compound & space group & case & functional & remark & result \\
\hline
CuLaCaSSe$_2$ & No. 63 & - & DFT-PBEsol & - & G$_H$ 26.29 GPa; Young's modulus E in the Hill approximation 68.09 GPa; Poisson's ratio (Voigt–Reuss–Hill average) 0.295; v$_L$ (polycrystal) 4.165 km/s; transverse sound velocity v$_t$ of the polycrystalline aggregate 2.246 km/s \\
AgK$_5$As$_2$ & No. 166 & - & DFT-r2SCAN & - & G$_H$ 8.18 GPa; Young's modulus E in the Hill approximation 21.57 GPa; elastic stiffness constant C$_{11}$ 36.14 GPa; elastic stiffness constant C$_{12}$ 16.71 GPa; elastic stiffness constant C$_{13}$ 5.86 GPa \\
Ba3PdO4 & R-3c & - & PET-OMat-S (machine-learned potential) & - & G$_H$ 10.33 GPa; Young's modulus E in the Hill approximation 29.46 GPa; elastic stiffness constant C$_{11}$ 93.29 GPa; elastic stiffness constant C$_{12}$ 87.07 GPa; elastic stiffness constant C$_{13}$ 38.71 GPa; elastic stiffness constant C$_{33}$ 95.09 GPa \\
Cd$_3$Zn$_2$SeTe$_4$ & No. 8 & - & PET-MAD-S 1.6 (machine-learned potential) & - & G$_H$ 17.14 GPa; Young's modulus E in the Hill approximation 45.37 GPa; Poisson's ratio (Voigt–Reuss–Hill average) 0.324; v$_L$ (polycrystal) 3.412 km/s; transverse sound velocity v$_t$ of the polycrystalline aggregate 1.742 km/s; θ$_D$ from the mean sound velocity 184.8 K \\
B$_2$Al$_4$N$_5$As & No. 156 & - & PET-OMat-S (machine-learned potential) & - & G$_H$ 37.03 GPa; Young's modulus E in the Hill approximation 96.03 GPa; elastic stiffness constant C$_{11}$ 283.6 GPa; elastic stiffness constant C$_{12}$ 132.5 GPa; elastic stiffness constant C$_{13}$ 8.03 GPa; elastic stiffness constant C$_{33}$ 67.71 GPa \\
ZrTaCr$_2$C$_4$ & No. 10 & - & MACE-MPA-0 (machine-learned potential) & not the ground state & G$_H$ 154.6 GPa; Young's modulus E in the Hill approximation 389.4 GPa; Poisson's ratio (Voigt–Reuss–Hill average) 0.260; v$_L$ (polycrystal) 7.388 km/s; transverse sound velocity v$_t$ of the polycrystalline aggregate 4.209 km/s; θ$_D$ from the mean sound velocity 644.5 K \\
GaCu$_8$ & No. 139 & - & PET-OMat-S (machine-learned potential) & - & G$_H$ 45.25 GPa; Young's modulus E in the Hill approximation 122.0 GPa; elastic stiffness constant C$_{11}$ 214.7 GPa; elastic stiffness constant C$_{12}$ 71.76 GPa; elastic stiffness constant C$_{13}$ 117.4 GPa; elastic stiffness constant C$_{33}$ 165.9 GPa \\
CuPd$_5$P & No. 123 & - & SevenNet-l3i5 (machine-learned potential) & - & G$_H$ 48.96 GPa; Young's modulus E in the Hill approximation 131.9 GPa; elastic stiffness constant C$_{11}$ 207.4 GPa; elastic stiffness constant C$_{12}$ 134.1 GPa; elastic stiffness constant C$_{13}$ 104.4 GPa; elastic stiffness constant C$_{33}$ 199.9 GPa \\
Pb$_7$Se$_3$Te$_4$ & No. 166 & R$\bar{3}$m ordered phase, 43% dissimilar pairs & MACE-MPA-0 (machine-learned potential) & - & G$_H$ 21.30 GPa; Young's modulus E in the Hill approximation 54.41 GPa; total-energy difference E − E(ordered R3m) -0.751 meV per atom; Poisson's ratio (Voigt–Reuss–Hill average) 0.277; v$_L$ (polycrystal) 2.964 km/s; transverse sound velocity v$_t$ of the polycrystalline aggregate 1.646 km/s \\
Al$_7$N$_2$P$_2$As$_3$ & No. 8 & - & SevenNet-0 (machine-learned potential) & - & G$_H$ 33.73 GPa; Young's modulus E in the Hill approximation 90.14 GPa; Poisson's ratio (Voigt–Reuss–Hill average) 0.336; Vickers hardness H$_V$ from an empirical formula 5.093 GPa; v$_L$ (polycrystal) 6.436 km/s; transverse sound velocity v$_t$ of the polycrystalline aggregate 3.196 km/s \\
Nb6GaBi & Pm-3 & - & PET-MAD-S 1.6 (machine-learned potential) & doubtful: the cell is unstable against strain in DFT & G$_H$ 72.13 GPa; Young's modulus E in the Hill approximation 185.6 GPa; elastic stiffness constant C$_{11}$ 245.9 GPa; elastic stiffness constant C$_{12}$ 94.37 GPa; elastic stiffness constant C$_{44}$ 69.79 GPa; Poisson's ratio (Voigt–Reuss–Hill average) 0.286 \\
Ni$_5$Rh$_3$ & No. 119 & - & PET-OMat-S (machine-learned potential) & - & G$_H$ 90.92 GPa; Young's modulus E in the Hill approximation 236.0 GPa; elastic stiffness constant C$_{11}$ 258.5 GPa; elastic stiffness constant C$_{12}$ 161.1 GPa; elastic stiffness constant C$_{13}$ 157.2 GPa; elastic stiffness constant C$_{33}$ 281.8 GPa \\
NiAl2 & Fm-3m & - & PET-OMat-S (machine-learned potential) & - & G$_H$ 37.20 GPa; Young's modulus E in the Hill approximation 99.94 GPa; elastic stiffness constant C$_{11}$ 154.3 GPa; elastic stiffness constant C$_{12}$ 82.34 GPa; elastic stiffness constant C$_{44}$ 38.03 GPa; Poisson's ratio (Voigt–Reuss–Hill average) 0.343 \\
RuLaCa$_2$O$_6$ & No. 2 & - & MACE-MPA-0+D3(BJ) (machine-learned potential) & doubtful & G$_H$ 38.49 GPa; Young's modulus E in the Hill approximation 105.0 GPa; Poisson's ratio (Voigt–Reuss–Hill average) 0.364; v$_L$ (polycrystal) 6.026 km/s; transverse sound velocity v$_t$ of the polycrystalline aggregate 2.783 km/s; θ$_D$ from the mean sound velocity 388.2 K \\
LiPS & P21/m & - & DFT (LDA) & - & G$_H$ 21.27 GPa; Young's modulus E in the Hill approximation 54.00 GPa; Poisson's ratio (Voigt–Reuss–Hill average) 0.269 \\
Cs3ClBr2 & P-3m1 & - & DFT-r2SCAN & - & G$_H$ 5.61 GPa; Young's modulus E in the Hill approximation 14.67 GPa; elastic stiffness constant C$_{11}$ 20.06 GPa; elastic stiffness constant C$_{12}$ 7.38 GPa; elastic stiffness constant C$_{13}$ 10.85 GPa \\